{"compound": "amorphous-phase ZrF4", "system": "top Zr atom (originally bonded to 6 F) carrying 3 acac (the surface has 3 F fewer), 1.39 nm² supercell", "method": "r2SCAN+rVV10", "remark": "a state may be metastable; crowded by its periodic images; one site of one small amorphous model", "Bader charge of the Zr atom [e]": 2.87, "total Bader charge of the ligands [e]": -1.80, "outward displacement of the Zr atom [Å]": 0.12, "length of the Zr atom's shortest bond to the surface [Å]": 2.18, "number of the Zr atom's remaining bonds to the surface": 5}